Crystal	Space group	Case	Functional	Quadrupole coupling eQVzz/h of ¹¹B [MHz]	Field-gradient asymmetry η	Net spin on the atom (in its Voronoi cell) [electrons]	Net s spin on the atom (in its PAW sphere) [electrons]	Net p spin on the atom (in its PAW sphere) [electrons]
BN	F-43m	Mg on B's site next to a vacancy of N, charge -1, spin 1/2, about Cs symmetry, nucleus: B with 3 N at 1.54 to 1.55 Å, with the most spin	HSE06	-1.02	0.09	0.524	0.059	0.297